Calculated properties

r2SCAN+SOC run on palladium indium antimonide Pd6InSb (P4/mmm), neutral palladium vacancy defect (site 2 of 2), supercell size: 32 atoms finished: near-Fermi-level density of states (DOS, window half-width ≈ 0.4 eV) = 0.400 states/eV per atom
EV93 run on scandium zirconium selenide ScZr4Se8 (R-3m), neutral zirconium vacancy defect (site 2 of 2), supercell size: 26 atoms finished: near-Fermi-level density of states (DOS, window half-width ≈ 0.4 eV) = 0.389 states/eV per atom
HSE06 run on niobium tin sulfide Nb3SnS6 (P6322), neutral interstitial niobium, supercell size: 40 atoms finished: near-Fermi-level density of states (DOS, window half-width ≈ 0.4 eV) = 0.251 states/eV per atom
r2SCAN run on Co-Ag-Cu compound Co6AgCu7 (Amm2), platinum substitutional on cobalt (site 3 of 6), 16.7% Pt substitution finished: near-Fermi-level density of states (DOS, window half-width ≈ 0.4 eV) = 0.611 states/eV per atom, spin polarisation in the vicinity of the Fermi level = -50.31 %, total spin moment per cell = 9.659 μ_B, maximum local spin moment = 2.032 μ_B
HISS run on Ir3Rh5Co8 (P3m1), Cu substituting for Co (site 8 of 8), 12.5% Cu (remark: doubtful: the cell isn't fully relaxed) finished: near-Fermi-level density of states (DOS, window half-width ≈ 0.4 eV) = 0.436 states/eV per atom, spin polarisation in the vicinity of the Fermi level = -26.78 %, total spin moment per cell = 20.39 μ_B, maximum local spin moment = 2.483 μ_B
HSE06 run on Sr2MgGa3Sn4 (C222), neutral Sn vacancy (site 2 of 3), 30-atom cell finished: near-Fermi-level density of states (DOS, window half-width ≈ 0.4 eV) = 0.301 states/eV per atom
PBEsol run on L12 Fe3Ga, cadmium substitutional on gallium, on 1 of 8 sublattice sites finished: near-Fermi-level density of states (DOS, window half-width ≈ 0.4 eV) = 0.720 states/eV per atom, spin polarisation in the vicinity of the Fermi level = -15.95 %, total spin moment per cell = 55.24 μ_B, maximum local spin moment = 2.383 μ_B
r2SCAN run on Ti2TaNi2Al5 (P4/mbm) finished: near-Fermi-level density of states (DOS, window half-width ≈ 0.4 eV) = 0.589 states/eV per atom
rVV10 run on beta-TcCl3 finished: near-Fermi-level density of states (DOS, window half-width ≈ 0.4 eV) = 0.740 states/eV per atom
MS-PBEl run on Mg-Rh compound Mg2Rh (Cmcm), neutral interstitial oxygen atom, supercell size: 36 atoms finished: near-Fermi-level density of states (DOS, window half-width ≈ 0.4 eV) = 0.300 states/eV per atom
HSE12 run on MgAg2Ga5 (Pbam) finished: near-Fermi-level density of states (DOS, window half-width ≈ 0.4 eV) = 0.262 states/eV per atom
LDA run on ScNi5Ga7 (C2), neutral Ga vacancy (next to 7 Ga, 6 Ni and 1 Sc), 26-atom cell (remark: doubtful: the average over energy may be far from the value at the Fermi level itself, and can even change the other way) finished: near-Fermi-level density of states (DOS, window half-width ≈ 0.4 eV) = 0.467 states/eV per atom
PBEsol run on Y-Pd-Al compound Y3PdAl5 (P31m), neutral yttrium-on-aluminum antisite defect (9-fold site), supercell size: 27 atoms finished: near-Fermi-level density of states (DOS, window half-width ≈ 0.4 eV) = 0.473 states/eV per atom
WC run on barium molybdenum tungsten oxide Ba2MoWO6 (Fm-3m) finished: near-Fermi-level density of states (DOS, window half-width ≈ 0.4 eV) = 0.319 states/eV per atom, spin polarisation in the vicinity of the Fermi level = 5.67 %, maximum local spin moment = 1.080 μ_B
BEEF-vdW run on InGa3N2As2 (Pm), neutral indium-on-arsenic antisite defect (next to 3 Ga and 1 In), supercell size: 32 atoms finished: near-Fermi-level density of states (DOS, window half-width ≈ 0.4 eV) = 0.168 states/eV per atom
HSE06 run on Ca-Ag-In compound Ca2AgIn (Fm-3m), mercury substitutional on silver, on 1 of 8 sublattice sites finished: near-Fermi-level density of states (DOS, window half-width ≈ 0.4 eV) = 0.506 states/eV per atom
HSE12 run on Mg4Ag5Bi (P4/mmm) (remark: doubtful) finished: near-Fermi-level density of states (DOS, window half-width ≈ 0.4 eV) = 0.211 states/eV per atom
r2SCAN run on Mg-Nb-Ga compound Mg14NbGa (P-6m2), neutral interstitial oxygen atom, supercell size: 32 atoms finished: near-Fermi-level density of states (DOS, window half-width ≈ 0.4 eV) = 0.399 states/eV per atom
AM05 run on Mg-Ag-In compound Mg9AgIn2 (P4/mmm), mercury substitutional on indium, on 1 of 8 sublattice sites finished: near-Fermi-level density of states (DOS, window half-width ≈ 0.4 eV) = 0.414 states/eV per atom
LDA run on Ca3Ni8In (R3m), neutral Ni vacancy (site 1 of 4), 36-atom cell finished: near-Fermi-level density of states (DOS, window half-width ≈ 0.4 eV) = 0.925 states/eV per atom
r2SCAN run on barium platinum silicide Ba2Pt5Si (I4mm), tin substitutional on silicon, on 1 of 4 sublattice sites finished: near-Fermi-level density of states (DOS, window half-width ≈ 0.4 eV) = 0.344 states/eV per atom
PBEsol run on Co-Cu-Sn compound CoCu5Sn6 (R-3), lithium substitutional on copper (site 1 of 3), on 1 of 20 sublattice sites finished: near-Fermi-level density of states (DOS, window half-width ≈ 0.4 eV) = 0.458 states/eV per atom
HSE06 run on barium yttrium boride BaYB12 (Fm-3m), neutral interstitial yttrium, supercell size: 56 atoms finished: near-Fermi-level density of states (DOS, window half-width ≈ 0.4 eV) = 0.110 states/eV per atom
PBEsol run on tungsten aluminum indium oxide W4Al3InO16 (P-1) finished: near-Fermi-level density of states (DOS, window half-width ≈ 0.4 eV) = 0.441 states/eV per atom, mixing energy relative to WAlO4 and WInO4 in the I41/a structure = 26.61 meV/atom